monoclinic intermetallic YAg5Al7 in C2, no. 5, neutral silver vacancy (next to 4 Ag and 6 Al), 26-atom cell / LDA / N(E) within ~0.4 eV of EF 0.278 states/eV per atom